Computed values

LAK on r2SCAN geometries gives an O atom (bonded to 1 In and 3 Zn; 3.22 Å from the defect) at interstitial H (charge +1; as a hydroxyl; nearest metals Ga at 2.5 Å, Zn at 2.5 Å, Zn at 2.7 Å, Ga at 2.7 Å and Ga at 2.8 Å) in amorphous InGaZnO4 (remark: such values missed their lab check; a learned potential made the glass; includes a lasting rearrangement of the glass) a ¹⁷O C_Q of -2.57 MHz.

LAK on r2SCAN geometries gives an O atom (bonded to 2 In and 1 Ga; 2.46 Å from the defect) at an O vacancy holding two H (charge 0; as two H on metals; the missing O was bonded to 4 In; nearest metals In at 1.9 Å, In at 2.2 Å, In at 2.4 Å, In at 2.4 Å and Ga at 3.4 Å) in amorphous In-Ga-Zn oxide (In:Ga:Zn = 3:1:2) (remark: such values missed their lab check; a learned potential made the glass) a ¹⁷O C_Q of 3.87 MHz.

LAK on r2SCAN geometries predicts that an O atom (bonded to 4 In; 3.81 Å from the defect) at interstitial H (charge +1; as a hydroxyl; nearest metals In at 2.6 Å, Zn at 2.6 Å, In at 2.7 Å, In at 2.9 Å and In at 3.0 Å) in amorphous In-Zn oxide (In:Zn = 1:1) (remark: such values missed their lab check; a learned potential made the glass; includes a lasting rearrangement of the glass) has a ¹⁷O C_Q of 2.35 MHz.

r2SCAN with semicore states gives an O atom (bonded to 2 In and 1 Ga at 1.87 to 2.39 Å) in non-crystalline In–Ga–Zn oxide with [In]:[Ga]:[Zn] = 4:2:3 (pristine structure from quench run 4) (remark: such values missed their lab check; a learned potential made the glass; the sign means little, as η is near 1) a ¹⁷O C_Q of 3.21 MHz.